Simulation summary

NiPt2PdSiGe (space group P3m1), superlattice period 3 + 3 | GGA-PBEsol | ΔHf -0.51 eV per atom